Calculated properties

PBEsol run on cubic Mg2NiZn in Fm-3m (remark: without LO-TO splitting) finished: highest phonon wavenumber at q = 0 (without LO–TO splitting) = 287 1/cm
PBEsol run on Hg3Zn3S2Te4 in P3m1 (remark: without LO-TO splitting) finished: highest phonon wavenumber at q = 0 (without LO–TO splitting) = 304 1/cm
SevenNet-0 (machine-learned potential) run on PbCdSn2Se4 in Pmmm, +3.38% shear strain between [100] and [010] (remark: without LO-TO splitting) finished: highest phonon wavenumber at q = 0 (without LO–TO splitting) = 141 1/cm
PET-OMat-S (machine-learned potential) run on orthorhombic Fe2Ge3Mn in Cmmm (remark: without LO-TO splitting) finished: highest phonon wavenumber at q = 0 (without LO–TO splitting) = 304 1/cm
rVV10 run on trigonal F2O6P2Ti in P-3m1, +1.5% (0001) biaxial strain, out-of-plane dimension fixed (remark: without LO-TO splitting) finished: highest phonon wavenumber at q = 0 (without LO–TO splitting) = 1081 1/cm
SevenNet-0 (machine-learned potential) run on monoclinic Al3CuIrRu in P2/m (remark: without LO-TO splitting) finished: highest phonon wavenumber at q = 0 (without LO–TO splitting) = 348 1/cm
r2SCAN run on TaRhCo in P63/mmc, +1.5% biaxial strain in the (0001) plane (remark: without LO-TO splitting) finished: highest phonon wavenumber at q = 0 (without LO–TO splitting) = 271 1/cm
HSE06 run on tetragonal GaHfNbTi in P4mm (remark: without LO-TO splitting) finished: highest phonon wavenumber at q = 0 (without LO–TO splitting) = 258 1/cm
PBEsol run on rhombohedral IrLiSe2 in R-3m (remark: without LO-TO splitting) finished: highest phonon wavenumber at q = 0 (without LO–TO splitting) = 213 1/cm
PBEsol run on tetragonal CaCrMnP2 in I-4m2, +3% equibiaxial strain in (100) (remark: without LO-TO splitting) finished: highest phonon wavenumber at q = 0 (without LO–TO splitting) = 411 1/cm
r2SCAN run on tetragonal ordered HgS0.5Te0.5 in P-4m2 (remark: without LO-TO splitting) finished: highest phonon wavenumber at q = 0 (without LO–TO splitting) = 207 1/cm
HSE06 run on tetragonal Ba2Li in I4/mcm, using the Ba2Zn cell parameters (remark: without LO-TO splitting) finished: highest phonon wavenumber at q = 0 (without LO–TO splitting) = 239 1/cm